{"compound": "m-hafnium oxide", "system": "Fe hopping between interstitial positions, path: the lowest for long-range travel, charge +3", "method": "PBEsol", "remark": "a change of spin could lower the barrier; a rival form or path lies close; the supercell may bias an open shell's anisotropy; not checked against measurements", "lowest eigenvalue of the saddle-point elastic dipole tensor relative to the orientation-averaged ground state (positive for lattice expansion) [eV]": 0.8, "intermediate principal value of the saddle-point elastic dipole tensor relative to the orientation-averaged ground state (positive = expansive) [eV]": 8.8, "maximum eigenvalue of the elastic dipole difference P_saddle − ⟨Pgs⟩, with ⟨ ⟩ the average over orientations (positive = expansive) [eV]": 18.0}
{"compound": "alpha-Al2O3", "space_group": "R-3c", "system": "Zr migration by the interstitial mechanism, path: the lowest for long-range travel along one line, charge +2", "method": "r2SCAN", "remark": "a rival form or path lies close; not checked against measurements", "lowest eigenvalue of the saddle-point elastic dipole tensor relative to the orientation-averaged ground state (positive for lattice expansion) [eV]": -2.0, "intermediate principal value of the saddle-point elastic dipole tensor relative to the orientation-averaged ground state (positive = expansive) [eV]": 1.5, "maximum eigenvalue of the elastic dipole difference P_saddle − ⟨Pgs⟩, with ⟨ ⟩ the average over orientations (positive = expansive) [eV]": 9.4}
{"compound": "4H-silicon carbide", "space_group": "P6_3mc", "system": "Vac_Si-mediated Ge_Si diffusion, path: the lowest for long-range travel, charge 0", "method": "r2SCAN", "remark": "a rival form or path lies close; the pair may not be bound; the supercell may bias an open shell's anisotropy; not checked against measurements", "lowest eigenvalue of the saddle-point elastic dipole tensor relative to the orientation-averaged ground state (positive for lattice expansion) [eV]": 4.9, "intermediate principal value of the saddle-point elastic dipole tensor relative to the orientation-averaged ground state (positive = expansive) [eV]": 8.5, "maximum eigenvalue of the elastic dipole difference P_saddle − ⟨Pgs⟩, with ⟨ ⟩ the average over orientations (positive = expansive) [eV]": 31.0}
{"compound": "beta-gallium oxide", "space_group": "C2/m", "system": "Pt hopping between interstitial positions, path: the lowest for long-range travel along one line, charge 0", "method": "r2SCAN", "remark": "not checked against measurements", "lowest eigenvalue of the saddle-point elastic dipole tensor relative to the orientation-averaged ground state (positive for lattice expansion) [eV]": -1.1, "intermediate principal value of the saddle-point elastic dipole tensor relative to the orientation-averaged ground state (positive = expansive) [eV]": 2.2, "maximum eigenvalue of the elastic dipole difference P_saddle − ⟨Pgs⟩, with ⟨ ⟩ the average over orientations (positive = expansive) [eV]": 7.1}
{"compound": "aluminum nitride (AlN)", "system": "Au hopping between interstitial positions, path: the lowest for long-range travel within one plane, charge +1", "method": "PBEsol", "remark": "not checked against measurements", "lowest eigenvalue of the saddle-point elastic dipole tensor relative to the orientation-averaged ground state (positive for lattice expansion) [eV]": -0.6, "intermediate principal value of the saddle-point elastic dipole tensor relative to the orientation-averaged ground state (positive = expansive) [eV]": 3.5, "maximum eigenvalue of the elastic dipole difference P_saddle − ⟨Pgs⟩, with ⟨ ⟩ the average over orientations (positive = expansive) [eV]": 5.6}
{"compound": "β-silicon nitride", "system": "Ar hopping between interstitial positions, path: the lowest for long-range travel along one line, charge 0", "method": "HSE06", "remark": "not checked against measurements", "lowest eigenvalue of the saddle-point elastic dipole tensor relative to the orientation-averaged ground state (positive for lattice expansion) [eV]": -0.8, "intermediate principal value of the saddle-point elastic dipole tensor relative to the orientation-averaged ground state (positive = expansive) [eV]": 0.2, "maximum eigenvalue of the elastic dipole difference P_saddle − ⟨Pgs⟩, with ⟨ ⟩ the average over orientations (positive = expansive) [eV]": 0.2}
{"compound": "diamond cubic Si", "space_group": "Fd-3m", "system": "W migration by the interstitial mechanism, path: the lowest for long-range travel, charge +1", "method": "HSE06", "remark": "a change of spin could lower the barrier; the same calculation in r2SCAN missed its lab check", "lowest eigenvalue of the saddle-point elastic dipole tensor relative to the orientation-averaged ground state (positive for lattice expansion) [eV]": 6.8, "intermediate principal value of the saddle-point elastic dipole tensor relative to the orientation-averaged ground state (positive = expansive) [eV]": 6.8, "maximum eigenvalue of the elastic dipole difference P_saddle − ⟨Pgs⟩, with ⟨ ⟩ the average over orientations (positive = expansive) [eV]": 7.7}
{"compound": "gallium nitride (GaN)", "system": "H hopping between interstitial positions, path: the lowest for long-range travel within one plane, charge +1", "method": "PBEsol", "remark": "a rival form or path lies close; not checked against measurements", "lowest eigenvalue of the saddle-point elastic dipole tensor relative to the orientation-averaged ground state (positive for lattice expansion) [eV]": -10.5, "intermediate principal value of the saddle-point elastic dipole tensor relative to the orientation-averaged ground state (positive = expansive) [eV]": -4.7, "maximum eigenvalue of the elastic dipole difference P_saddle − ⟨Pgs⟩, with ⟨ ⟩ the average over orientations (positive = expansive) [eV]": -0.5}